Simulation summary

| Crystal | System | Method | Surface energy [J/m²] |
|---|---|---|---|
| half-Heusler TiRhSb | (110)-oriented surface, 10.7 Å thick layer | BEEF-vdW | 1.52 |